Calculated properties

With r2SCAN+rVV10, we obtain for polar orthorhombic (Pca21) ZrO2 with Sr on 6.25% of the cation sites and compensating vacancies on 3.12% of the O sites ((111) film at -2% biaxial strain, one quasi-random Zr30Sr2O62 cell) a volume per cation of 33.82 Å^3, a ⟨δ$_{polar}$⟩ of the anions from fluorite sites of 0.268 Å and a σ$_∥$ (mean in-plane stress, tensile positive) of -6.7 GPa.

With r2SCAN+rVV10, we obtain for polar orthorhombic Hf$_{0.5}$Zr$_{0.5}$O$_2$ (space group 29) with a cation-site Ge fraction of 6.25% (Hf$_{15}$Zr$_{15}$Ge$_2$O$_{64}$ SQS (one configuration), (111) film strained biaxially by -2%, collective polarization reversal with role reversal of polar and spacer layers) a transition-state cell volume normalized per cation site of 33.18 Å^3 and a theoretical band gap (at the transition state) of 4.62 eV.

With r2SCAN+rVV10, we obtain for Sc-doped, O-deficient tetragonal Hf$_{0.5}$Zr$_{0.5}$O$_2$ (P42/nmc) with Sc on 6.25% of cation sites and compensating vacancies on 1.56% of O sites (0% biaxial strain relative to the polar phase's (111) plane, lowest-energy orientation for this phase, one Hf$_{15}$Zr$_{15}$Sc$_2$O$_{63}$ SQS cell) a volume per cation of 33.15 Å^3 and a σ$_∥$ (mean in-plane stress, tensile positive) of 0.0 GPa.

With r2SCAN+rVV10, we obtain for wurtzite GaN alloyed with Sc at 25% of the cation sites (film orientation (0001), +3% biaxial strain, single quasi-random Ga$_{36}$Sc$_{12}$N$_{48}$ supercell, lowest unconstrained path located for switching 48 formula units) a transition-state cell volume normalized per cation site of 24.78 Å^3, a c/a ratio at the saddle point of 1.502 and a theoretical band gap (at the transition state) of 2.17 eV.

With r2SCAN+rVV10, we obtain for Ba-doped polar orthorhombic HfO$_2$ (Pca2₁) with Ba on 3.12% of cation sites and charge-compensating vacancies on 1.56% of O sites (Hf$_{31}$BaO$_{63}$ SQS (one configuration), (111) film strained biaxially by -1%, collective polarization reversal with role reversal of polar and spacer layers) (remark: the band's highest image may be no saddle) a transition-state cell volume normalized per cation site of 34.02 Å^3 and a theoretical band gap (at the transition state) of 4.64 eV.

Calculations on layered hexagonal Al$_{0.83}$Sc$_{0.17}$N alloyed with Gd (12.5% of the cation sublattice), flat layers imposed (fully relaxed Al$_{34}$Sc$_8$Gd$_6$N$_{48}$ supercell, one special quasi-random structure) with r2SCAN+rVV10 yield a volume per cation of 22.64 Å^3 and a c/a axial ratio of 1.269.

Calculations on antipolar orthorhombic (Pbca) Hf0.5Zr0.5O2 with Ga on 6.25% of the cation sites and compensating vacancies on 1.56% of the O sites (clamped to the polar phase's (001) plane at -3% biaxial strain, in its own lowest orientation, one quasi-random Hf15Zr15Ga2O63 cell) with r2SCAN+rVV10 yield a volume per cation of 32.65 Å^3 and a σ$_∥$ (mean in-plane stress, tensile positive) of -3.8 GPa.

With r2SCAN+rVV10, we obtain for Zn/Ta co-substituted wurtzite AlN with cation-site fractions of 16.7% Zn and 8.33% Ta (stress-free, single Al$_{36}$Zn$_8$Ta$_4$N$_{48}$ special quasirandom structure, collective polarization reversal through the hexagonal-BN-like intermediate) a transition-state cell volume normalized per cation site of 20.57 Å^3, a c/a ratio at the saddle point of 1.275 and a theoretical band gap (at the transition state) of 0.93 eV.

Calculations on non-polar orthorhombic (Pbcn) HfO2 with Be on 3.12% of the cation sites and compensating vacancies on 1.56% of the O sites (stress-free, one quasi-random Hf31BeO63 cell) with r2SCAN+rVV10 yield a volume per cation of 36.33 Å^3.

With r2SCAN+rVV10, we obtain for Pca2₁ ZrO$_2$ with Al on 3.12% and Ta on 3.12% of the cation sites (fully relaxed, one Zr$_{30}$AlTaO$_{64}$ SQS, lowest unconstrained polarization switching pathway found for 32 f.u.) a transition-state cell volume normalized per cation site of 33.78 Å^3 and a theoretical band gap (at the transition state) of 4.39 eV.

With r2SCAN+rVV10, we obtain for Zn/Hf co-substituted wurtzite GaN with cation-site fractions of 25% Zn and 25% Hf (stress-free, single Ga$_{24}$Zn$_{12}$Hf$_{12}$N$_{48}$ special quasirandom structure, collective polarization reversal through the hexagonal-BN-like intermediate) a transition-state cell volume normalized per cation site of 23.85 Å^3, a c/a ratio at the saddle point of 1.347 and a theoretical band gap (at the transition state) of 1.34 eV.

Calculations on Y-doped polar orthorhombic Hf$_{0.5}$Zr$_{0.5}$O$_2$ (Pca2₁) with Y on 6.25% of cation sites and charge-compensating vacancies on 1.56% of O sites (0% biaxial strain relative to the polar phase's (001) plane, lowest-energy orientation for this phase, one Hf$_{15}$Zr$_{15}$Y$_2$O$_{63}$ SQS cell) with r2SCAN+rVV10 yield a volume per cation of 33.86 Å^3 and a σ$_∥$ (mean in-plane stress, tensile positive) of 0.0 GPa.

With r2SCAN+rVV10, we obtain for cerium-doped o-Hf$_{0.5}$Zr$_{0.5}$O$_2$ (Pbcn), dopant content 6.25% of cation sites (fully relaxed Hf$_{15}$Zr$_{15}$Ce$_2$O$_{64}$ supercell, one special quasi-random structure) a volume per cation of 36.89 Å^3.

Calculations on polar orthorhombic (Pca21) Hf0.5Zr0.5O2 with Al on 6.25% of the cation sites, Sc on 6.25% of the cation sites and compensating vacancies on 3.12% of the O sites (stress-free, one quasi-random Hf14Zr14Al2Sc2O62 cell, lowest unconstrained path found for polarization reversal in 32 formula units) with r2SCAN+rVV10 (remark: a more distorted form of the stress-free polar phase is lower) yield a transition-state cell volume normalized per cation site of 33.18 Å^3 and a theoretical band gap (at the transition state) of 3.93 eV.

With r2SCAN+rVV10, we obtain for wurtzite AlN with Ca on 16.7% of the cation sites and Ta on 8.33% of the cation sites (stress-free, one quasi-random Al36Ca8Ta4N48 cell, lowest unconstrained path found for polarization reversal in 48 formula units) a transition-state cell volume normalized per cation site of 23.66 Å^3, a c/a ratio at the saddle point of 1.597 and a theoretical band gap (at the transition state) of 2.29 eV.

Calculations on polar orthorhombic ZrO$_2$ (space group 29) with a cation-site Te fraction of 3.12% (0 GPa, one Zr$_{31}$TeO$_{64}$ quasirandom supercell, spatially uniform +P to −P switching, tetragonal pathway) with r2SCAN+rVV10 yield a transition-state cell volume normalized per cation site of 34.14 Å^3 and a theoretical band gap (at the transition state) of 3.68 eV.

Calculations on sphalerite-type GaN with Lu occupying 50% of the cation sublattice (fully relaxed Ga$_{24}$Lu$_{24}$N$_{48}$ supercell, one special quasi-random structure) with r2SCAN+rVV10 yield a volume per cation of 27.48 Å^3.

With r2SCAN+rVV10, we obtain for polar orthorhombic (Pca21) ZrO2 with Ga on 3.12% of the cation sites, Sc on 3.12% of the cation sites and compensating vacancies on 1.56% of the O sites (stress-free, one quasi-random Zr30GaScO63 cell, lowest unconstrained path found for polarization reversal in 32 formula units) a transition-state cell volume normalized per cation site of 33.87 Å^3 and a theoretical band gap (at the transition state) of 4.13 eV.

Calculations on polar orthorhombic (Pca21) HfO2 ((111) film at -2% biaxial strain, lowest unconstrained path found for polarization reversal in 32 formula units) with r2SCAN+rVV10 yield a transition-state cell volume normalized per cation site of 32.58 Å^3 and a theoretical band gap (at the transition state) of 5.06 eV.

Calculations on layered hexagonal (held flat) Al0.67Sc0.33N with La on 16.7% of the cation sites (clamped to the wurtzite phase's (0001) plane at +1% biaxial strain, one quasi-random Al24Sc16La8N48 cell) with r2SCAN+rVV10 yield a volume per cation of 24.59 Å^3, a c/a axial ratio of 1.382 and a σ$_∥$ (mean in-plane stress, tensile positive) of -10.3 GPa.

Calculations on Hf-substituted wurtzite ZnO (cation-site fraction 2.08%) with compensating cation vacancies (cation-site fraction 2.08%) (fully relaxed Zn$_{46}$HfO$_{48}$ supercell, one special quasi-random structure) with r2SCAN+rVV10 yield a volume per cation of 23.53 Å^3, a c/a axial ratio of 1.599 and a mean dimensionless internal parameter, u of 0.3872.

Calculations on Ca-doped polar orthorhombic HfO$_2$ (Pca2₁) with Ca on 6.25% of cation sites and charge-compensating vacancies on 3.12% of O sites (fully relaxed Hf$_{30}$Ca$_2$O$_{62}$ supercell, one special quasi-random structure) with r2SCAN+rVV10 yield a volume per cation of 33.46 Å^3 and a ⟨δ$_{polar}$⟩ of the anions from fluorite sites of 0.268 Å.

With r2SCAN+rVV10, we obtain for V- and N-doped o-HfO$_2$ (Pca2₁), V on 3.12% of cation sites and N on 1.56% of anion sites (fully relaxed Hf$_{31}$VO$_{63}$N supercell, one special quasi-random structure) a volume per cation of 33.04 Å^3 and a ⟨δ$_{polar}$⟩ of the anions from fluorite sites of 0.279 Å.

With r2SCAN+rVV10, we obtain for Pca2₁ HfO$_2$ with Al on 6.25% and Ta on 6.25% of the cation sites (fully relaxed Hf$_{28}$Al$_2$Ta$_2$O$_{64}$ supercell, one special quasi-random structure) a volume per cation of 32.71 Å^3 and a ⟨δ$_{polar}$⟩ of the anions from fluorite sites of 0.258 Å.